DFT results

formula, space group, system, method, remark, refractive index n at 589 nm (below the direct band gap), birefringence at 589 nm (if below the direct band gap)
HfO₂, "Pca2₁, orthorhombic", "gap: HSE06, wavelength: 589, thickness: 500", "r2SCAN with independent particles and HSE06's gap, at 589 nm", -, 2.12, 0.049
scacchite (MnCl2), R-3m, "gap: HSE06, wavelength: 589, thickness: 500", "r2SCAN+U+rVV10 with independent particles and HSE06's gap, at 589 nm", -, 1.85, 0.050
CsTaCl₆, "C2/c, monoclinic", "gap: HSE06, wavelength: 589, thickness: 500", "r2SCAN with independent particles and HSE06's gap, at 589 nm", -, 1.99, 0.016
2H-WS₂, "P6₃/mmc, hexagonal", "gap: HSE06, wavelength: 589, thickness: 500", "r2SCAN+D4 with independent particles and HSE06's gap, at 589 nm", -, 3.85, 1.280
LiBeN, P21/c, "gap: HSE06, wavelength: 589, thickness: 500", "r2SCAN+rVV10 with independent particles and HSE06's gap, at 589 nm", -, 2.04, 0.091
rhombohedral perovskite CsGeCl₃, -, "gap: G0W0, wavelength: 589, thickness: 500", "r2SCAN+rVV10 with independent particles and G0W0's gap, at 589 nm", -, 1.99, 0.039
Lu₂ZrO₃F₄, "C2, monoclinic", "gap: HSE06, wavelength: 589, thickness: 500", "r2SCAN with independent particles and HSE06's gap, at 589 nm", -, 1.85, 0.062
SmHoIn₂O₆, "Amm2, orthorhombic", "gap: HSE06, wavelength: 589, thickness: 500", "PBE with independent particles and HSE06's gap, at 589 nm", 4f levels left out, 2.12, 0.090
Sr₂WO₄F₂, "P-1, triclinic", "gap: HSE06, wavelength: 589, thickness: 500", "r2SCAN with independent particles and HSE06's gap, at 589 nm", -, 1.77, 0.027
Cu₆TaNbS₈, "F-43m, cubic", "gap: HSE06, wavelength: 589, thickness: 500", "r2SCAN with independent particles and HSE06's gap, at 589 nm", -, 2.70, 0.000
spinel MgMn₂O₄, "I4₁/amd, tetragonal", "gap: HSE06, wavelength: 589, thickness: 500", "r2SCAN+U with independent particles and HSE06's gap, at 589 nm", -, 2.08, 0.309
Na₃Mn₂O₅, "P-1, triclinic", "gap: HSE06, wavelength: 589, thickness: 500", "r2SCAN+U with independent particles and HSE06's gap, at 589 nm", -, 2.30, 0.196
LiAlS₂, "I-42d, tetragonal", "gap: HSE06, wavelength: 589, thickness: 500", "r2SCAN+rVV10 with independent particles and HSE06's gap, at 589 nm", -, 2.09, 0.011
Na₃LuSnO₅, "C2/m, monoclinic", "gap: HSE06, wavelength: 589, thickness: 500", "r2SCAN with independent particles and HSE06's gap, at 589 nm", -, 1.82, 0.074
RbLu₂F₇, "Pmmn, orthorhombic", "gap: HSE06, wavelength: 589, thickness: 500", "r2SCAN+rVV10 with independent particles and HSE06's gap, at 589 nm", -, 1.60, 0.029
Ni₃TeO₆, "R-3, rhombohedral", "gap: HSE06, wavelength: 589, thickness: 500", "r2SCAN+U with independent particles and HSE06's gap, at 589 nm", -, 2.07, 0.093